Simulation summary

crystal & space group & system & theory & result \\
\hline
GaSc$_{2}$N$_{3}$ & P$\bar{3}$m1 & - & r²SCAN & lattice constant a 3.143 Å; lattice constant c 7.557 Å; density 5.180 g/cm³; mean distance to the nearest neighbour 2.197 Å; shortest distance from N to its first shell of neighbours 2.165 Å; longest distance from N to its first shell of neighbours 2.241 Å \\
InNaCs$_{2}$I$_{4}$ & P2/m & (001) in-plane biaxial strain of +2% & r²SCAN & lattice constant a 9.059 Å; lattice constant b 5.188 Å; lattice constant c 8.794 Å; density 3.887 g/cm³; mean distance to the nearest neighbour 3.527 Å; shortest distance from In to its first shell of neighbours 3.533 Å \\
ordered SrSe$_{0.5}$Te$_{0.5}$ & R$\bar{3}$m & - & r²SCAN & lattice constant a 4.583 Å; lattice constant c 22.54 Å; density 4.640 g/cm³; mean distance to the nearest neighbour 3.213 Å; mean distance from Sr to its 6 nearest neighbours 3.246 Å \\
AlIn$_{2}$P$_{2}$As & Cm & under an applied pressure of 1 GPa & HSE06 & lattice constant a 21.28 Å; lattice constant b 4.101 Å; lattice constant c 7.103 Å; density 4.471 g/cm³; mean distance to the nearest neighbour 2.454 Å; shortest distance from In to its first shell of neighbours 2.513 Å \\
ordered Mg$_{0.25}$Hg$_{0.75}$S & P$\bar{4}$3m & - & r²SCAN & lattice constant a 5.863 Å; density 6.215 g/cm³; mean distance to the nearest neighbour 2.497 Å \\
ordered Cd$_{0.6}$Zn$_{0.4}$Te & R3m & - & HSE06 & lattice constant a 4.516 Å; lattice constant c 55.66 Å; density 5.605 g/cm³; mean distance to the nearest neighbour 2.743 Å; shortest distance from Te to its first shell of neighbours 2.661 Å; longest distance from Te to its first shell of neighbours 2.834 Å \\
TiSi2C3 & P3m1 & - & r²SCAN & lattice constant a 3.146 Å; lattice constant c 7.868 Å; density 3.448 g/cm³; mean distance to the nearest neighbour 1.912 Å \\
Hg$_{5}$Be$_{3}$S$_{6}$Se$_{2}$ & P3m1 & - & r²SCAN & lattice constant a 3.896 Å; lattice constant c 26.87 Å; density 6.488 g/cm³; mean distance to the nearest neighbour 2.335 Å \\